Simulation summary

Calculations on a Zn atom (neighbours O at 1.90, 2.00, 2.01 and 2.08 Å; nearest metal Ga at 2.79 Å; 2.09 Å from the defect) at an O vacancy (charge +2; the missing O was bonded to 1 In and 2 Zn; nearest metals Zn at 2.0 Å, In at 2.0 Å, Zn at 2.1 Å, Ga at 3.5 Å and In at 3.7 Å) in amorphous In-Ga-Zn-O (In:Ga:Zn = 1:2:1) with HSE06 ΔSCF on r2SCAN geometries (remark: not checked against measurements; a learned potential made the glass; includes a lasting rearrangement of the glass; without the cell's charged background, about 0.2 eV higher per unit of positive charge) yield a ΔEB(Zn 2p) with respect to the pristine-film Zn average of 0.95 eV.
With finite-field PBEsol, we obtain for those unreacted C-H bonds that were held in place (27 per cell) around the step O-H* + HfCl4 → O-HfCl3* + HCl on (101) surface of low cristobalite (SiO2) carrying 2.4 Me3SiO and 2.4 OH groups per nm² (1.6 nm² cell) (remark: not checked against measurements; one of several forms of this termination; each bond is taken as a local mode) a total IR intensity of their stretching modes before the reaction step (electric field normal to the surface) of 20 km/mol.
With r2SCAN molecular dynamics, we obtain for the recoil ejection of CuCl from the surface of clean Cu(110) surface after addition of 8.4 Cl/nm² (kick along the outward normal to the group CuCl as a whole with ligands that it shared with its neighbours, which has 7 Cu-Cu, 1 Cu-Cl and 2 Cl-Cu bonds to the surface and whose Cu lies 1.82 Å below the highest atom, 0.72 nm² cell at 0 K, one trajectory after a recoil of 5.587 eV) a pull-back force on CuCl at 141.97 fs of 0.92 eV/Å, a pull-back force on CuCl at 167.93 fs of 0.85 eV/Å, a pull-back force on CuCl at 203.66 fs of 0.75 eV/Å and a pull-back force on CuCl at 243.84 fs of 0.27 eV/Å.
Calculations on S_{C}-Sc_{Si} in 4H-carborundum (space group P6_3mc, #186) (4H polytype, charge +1, on the C site with 4 Si at 1.89 Å and the Si site with 4 C at 1.88 to 1.89 Å, atom: Sc with 4 C at 2.07 to 2.37 Å, 1 S at 2.46 Å and 3 Si at 2.68 Å, part of the defect) with PBEsol ΔSCF on r2SCAN geometries (remark: such values missed their lab check, which had only other elements) yield a Sc 2p core-level shift with respect to Sc_Si in the -1 charge state of 0.59 eV.